DFT-r2SCAN gives the (10-12) surface of Ba3Y4O9 (#182) (remark: may be polar) a surface energy of 1.17 J/m².